Formula	Symmetry	System	Method	Remark	K0 [GPa]
La4SnSbTe2	P2/m	on the lattice of La4SnAsTe2	r²SCAN	-	63
Ti4W	C2/m, #12	-	GGA-PBEsol	-	135
Li7Cu	Fmmm	on the lattice of Au7Cu	MACE-MPA-0 (machine-learned potential)	-	20
Zr3MgP	Pm-3m, #221	-	MACE-MPA-0 (machine-learned potential)	-	87
ZnTi2Te4	C2/m	-	r²SCAN	-	51
ZnNiY2	P21/m, #11	-	MACE-MPA-0 (machine-learned potential)	-	62
CuRbC2	P42/mmc, #131	-	DFT-LDA	doubtful: it relaxed to a cell whose proportions differ from the given one's by over 8%	42
GaMn4Si3	R3, #146	-	SevenNet-l3i5 (machine-learned potential)	-	145